## NiNa$_{2}$O$_{2}$ (Immm), ε$_{biax}$ = -1.5% in the (100) plane
DFT-PBEsol results
remark: doubtful
m$_{h}$* (harmonic average over directions): 3.461 m0

## Sr$_{4}$GeSeI$_{2}$ (P2/m)
DFT-r2SCAN results
volume: 37 Å³ per atom

## Co$_{4}$Pd$_{4}$Fe (C2/m)
DFT-r2SCAN results
mean density of states in a window of roughly ±0.2 eV centred on E$_{F}$: 0.534 states/eV per atom
DOS spin polarization near E$_{F}$: -59.42 %
maximum local spin moment: 3.395 μB

## ordered CoNiGe$_{0.5}$Si$_{0.5}$ (P4mm)
SevenNet-l3i5 (machine-learned potential) results
stiffness matrix element C44: 55.31 GPa
ν (Hill average): 0.390

## CdAg$_{2}$Br$_{2}$I$_{2}$ (P1)
optB88-vdW results
electron effective mass: 0.24 m0

## PdPt$_{2}$La$_{3}$Mg$_{3}$ (P-62m), ε$_{biax}$ = +1% in the (0001) plane
HSEsol results
calculated E$_{g}$: 0.0 eV

## Zr2BC (Cmcm), on the lattice of Zr2BN
DFT-PBEsol results
mean density of states in a window of roughly ±0.2 eV centred on E$_{F}$: 0.365 states/eV per atom
Voigt–Reuss–Hill shear modulus: 153.4 GPa
Young's modulus (Voigt–Reuss–Hill average): 380.6 GPa
ν (Hill average): 0.241
polycrystalline P-wave velocity: 8.146 km s⁻¹
polycrystalline transverse sound velocity: 4.761 km s⁻¹

## KIrS2 (P-3m1)
DFT-PBEsol results
calculated lowest direct bandgap: 1.352 eV